Computed values

rev-vdW-DF2 gives the reaction Hacac* → acac* + H* on Si-terminated CoSi2(111) (Hacac: acetylacetone (enol), acac: acetylacetonate) a O-H distance in the transition state (breaking bond) of 1.26 Å, a magnitude of the transition state's imaginary frequency (rigid slab) of 1133 cm-1, a net Bader charge on the adsorbate in the transition state of -0.52 e and a zero-point correction to the forward barrier of -0.19 eV.
rev-vdW-DF2 gives the decomposition of surface-bound HCOOH to surface-bound HCOO and H on Rh(111) with 4.0 coadsorbed CH3C per nm² (cell cross-section 1.01 nm^2) a O-H distance in the transition state (breaking bond) of 1.44 Å, a magnitude of the transition state's imaginary frequency (rigid slab) of 673 cm-1, a net Bader charge on the adsorbate in the transition state of -0.38 e and a zero-point correction to the forward barrier of -0.19 eV.
rev-vdW-DF2 gives the reaction H2O* → OH* + H* on Ru(0001) a O-H distance in the transition state (breaking bond) of 1.45 Å, a magnitude of the transition state's imaginary frequency (rigid slab) of 1143 cm-1, a net Bader charge on the adsorbate in the transition state of -0.37 e and a zero-point correction to the forward barrier of -0.21 eV.
rev-vdW-DF2 predicts that W(OH)F4* dissociation to WOF4* + H* at the (110) surface of tungsten has a O-H distance in the transition state (breaking bond) of 1.22 Å, a magnitude of the transition state's imaginary frequency (rigid slab) of 1319 cm-1, a net Bader charge on the adsorbate in the transition state of -1.40 e and a zero-point correction to the forward barrier of -0.17 eV.
rev-vdW-DF2 gives H2O(ads) → OH(ads) + H(ads) on Al-terminated Al3Ta(110) a O-H distance in the transition state (breaking bond) of 1.31 Å, a magnitude of the transition state's imaginary frequency (rigid slab) of 1295 cm-1, a net Bader charge on the adsorbate in the transition state of -0.77 e and a zero-point correction to the forward barrier of -0.19 eV.
rev-vdW-DF2 predicts that HCOOH(a) → HCOO(a) + H(a) on the Mo(110) surface with a preadsorbed chlorine density of 8.9 atoms/nm² (cell cross-section 1.12 nm^2) (remark: the layer rearranges into a higher form than its reference, and a lower one may exist) has a O-H distance in the transition state (breaking bond) of 1.28 Å, a magnitude of the transition state's imaginary frequency (rigid slab) of 1145 cm-1, a net Bader charge on the adsorbate in the transition state of -0.46 e and a zero-point correction to the forward barrier of -0.15 eV.
rev-vdW-DF2 predicts that the reaction RuO(OH)* → RuO2* + H* on Ru/Si-terminated CsCl-type RuSi(110) has a O-H distance in the transition state (breaking bond) of 1.45 Å, a magnitude of the transition state's imaginary frequency (rigid slab) of 1152 cm-1, a net Bader charge on the adsorbate in the transition state of -1.08 e and a zero-point correction to the forward barrier of -0.19 eV.
rev-vdW-DF2 gives CH3OH(a) → CH3O(a) + H(a) on the Ir(111) surface with a preadsorbed fluorine density of 13.6 atoms/nm² (cell cross-section 1.03 nm^2) a O-H distance in the transition state (breaking bond) of 1.45 Å, a magnitude of the transition state's imaginary frequency (rigid slab) of 1193 cm-1, a net Bader charge on the adsorbate in the transition state of 0.13 e and a zero-point correction to the forward barrier of -0.21 eV.
rev-vdW-DF2 predicts that COOH* → CO2* + H* on C49 TiSi2(021) (Si-terminated, a < c < b setting) has a O-H distance in the transition state (breaking bond) of 1.23 Å, a magnitude of the transition state's imaginary frequency (rigid slab) of 1179 cm-1, a net Bader charge on the adsorbate in the transition state of -1.33 e and a zero-point correction to the forward barrier of -0.20 eV.
rev-vdW-DF2 gives the reaction CHOH* → HCO* + H* on Al-terminated RuAl(100) a O-H distance in the transition state (breaking bond) of 1.28 Å, a magnitude of the transition state's imaginary frequency (rigid slab) of 1331 cm-1, a net Bader charge on the adsorbate in the transition state of -1.51 e and a zero-point correction to the forward barrier of -0.15 eV.
rev-vdW-DF2 gives surface decomposition of MoO(OH)Cl2* to MoO2Cl2* + H* on the Si termination of tetragonal-phase MoSi2(112) a O-H distance in the transition state (breaking bond) of 1.39 Å, a magnitude of the transition state's imaginary frequency (rigid slab) of 1379 cm-1, a net Bader charge on the adsorbate in the transition state of -2.81 e and a zero-point correction to the forward barrier of -0.19 eV.
rev-vdW-DF2 gives CHOH(ads) → HCO(ads) + H(ads) on Si-terminated TaSi2(10-12) (remark: the surface itself rearranges) a O-H distance in the transition state (breaking bond) of 1.37 Å, a magnitude of the transition state's imaginary frequency (rigid slab) of 1346 cm-1, a net Bader charge on the adsorbate in the transition state of -1.42 e and a zero-point correction to the forward barrier of -0.19 eV.
rev-vdW-DF2 predicts that the reaction HCOOH* + I* → HCOO* + HI* on the Cu(111) surface has a O-H distance in the transition state (breaking bond) of 2.55 Å, a H-I distance in the transition state (forming bond) of 1.65 Å, a magnitude of the transition state's imaginary frequency (rigid slab) of 28 cm-1, a net Bader charge on the adsorbate in the transition state of -0.56 e and a zero-point correction to the forward barrier of -0.13 eV.
rev-vdW-DF2 predicts that the elementary step *OH → *H + *O on the Al/Sc-terminated (111) surface of Al3Sc has a O-H distance in the transition state (breaking bond) of 1.34 Å, a magnitude of the transition state's imaginary frequency (rigid slab) of 1410 cm-1, a net Bader charge on the adsorbate in the transition state of -1.54 e and a zero-point correction to the forward barrier of -0.16 eV.
rev-vdW-DF2 gives the reaction COOH* → CO2* + H* on Co/Si-terminated CoSi(100) a O-H distance in the transition state (breaking bond) of 1.41 Å, a magnitude of the transition state's imaginary frequency (rigid slab) of 1466 cm-1, a net Bader charge on the adsorbate in the transition state of -0.93 e and a zero-point correction to the forward barrier of -0.21 eV.
rev-vdW-DF2 gives CHOH(ads) → HCO(ads) + H(ads) on Al-terminated Al3Ti(110) a O-H distance in the transition state (breaking bond) of 1.20 Å, a magnitude of the transition state's imaginary frequency (rigid slab) of 997 cm-1, a net Bader charge on the adsorbate in the transition state of -1.75 e and a zero-point correction to the forward barrier of -0.15 eV.
rev-vdW-DF2 predicts that CH3CH(CH3)OH* dissociation to CH3CH(CH3)O* + H* at the (111) surface of nickel has a O-H distance in the transition state (breaking bond) of 1.26 Å, a magnitude of the transition state's imaginary frequency (rigid slab) of 1206 cm-1, a net Bader charge on the adsorbate in the transition state of -0.25 e and a zero-point correction to the forward barrier of -0.20 eV.
rev-vdW-DF2 predicts that H2O(a) + I(a) → HI(a) + OH(a) on θ-CuAl2(001) (Al-terminated) has a O-H distance in the transition state (breaking bond) of 1.35 Å, a H-I distance in the transition state (forming bond) of 1.81 Å, a magnitude of the transition state's imaginary frequency (rigid slab) of 364 cm-1, a net Bader charge on the adsorbate in the transition state of -0.96 e and a zero-point correction to the forward barrier of -0.15 eV.
rev-vdW-DF2 gives the surface reaction H2O(ads) + O(ads) → 2 OH(ads) on Al/Ir-terminated IrAl(110) a O-H distance in the transition state (breaking bond) of 1.09 Å, a H-O distance in the transition state (forming bond) of 1.41 Å, a magnitude of the transition state's imaginary frequency (rigid slab) of 114 cm-1, a net Bader charge on the adsorbate in the transition state of -1.38 e and a zero-point correction to the forward barrier of -0.05 eV.
rev-vdW-DF2 gives the reaction H2O* + O* → 2 OH* on N-terminated ε-TaN(10-11) a O-H distance in the transition state (breaking bond) of 1.26 Å, a H-O distance in the transition state (forming bond) of 1.24 Å, a magnitude of the transition state's imaginary frequency (rigid slab) of 1127 cm-1, a net Bader charge on the adsorbate in the transition state of -1.24 e and a zero-point correction to the forward barrier of -0.13 eV.
rev-vdW-DF2 gives the reaction H2O* + O* → 2 OH* on Al-terminated γ-TiAl(110) a O-H distance in the transition state (breaking bond) of 1.15 Å, a H-O distance in the transition state (forming bond) of 1.29 Å, a magnitude of the transition state's imaginary frequency (rigid slab) of 357 cm-1, a net Bader charge on the adsorbate in the transition state of -1.65 e and a zero-point correction to the forward barrier of -0.06 eV.
rev-vdW-DF2 predicts that Cl* + H2O* → OH* + HCl* on Si-terminated Mo3Si(110) has a O-H distance in the transition state (breaking bond) of 3.56 Å, a H-Cl distance in the transition state (forming bond) of 1.31 Å, a magnitude of the transition state's imaginary frequency (rigid slab) of 124 cm-1, a net Bader charge on the adsorbate in the transition state of -0.81 e and a zero-point correction to the forward barrier of -0.13 eV.
rev-vdW-DF2 gives the reaction Hacac* → acac* + H* on Si-terminated MnP-type RhSi(011) (axes b < a < c) (Hacac: acetylacetone (enol), acac: acetylacetonate) (remark: the barrier may be too low, as DFT didn't follow the whole path) a O-H distance in the transition state (breaking bond) of 1.37 Å, a magnitude of the transition state's imaginary frequency (rigid slab) of 566 cm-1, a net Bader charge on the adsorbate in the transition state of -1.16 e and a zero-point correction to the forward barrier of -0.17 eV.
rev-vdW-DF2 predicts that the reaction COH* → CO* + H* on Si-terminated NbSi2(10-12) has a O-H distance in the transition state (breaking bond) of 1.28 Å, a magnitude of the transition state's imaginary frequency (rigid slab) of 1292 cm-1, a net Bader charge on the adsorbate in the transition state of -1.46 e and a zero-point correction to the forward barrier of -0.18 eV.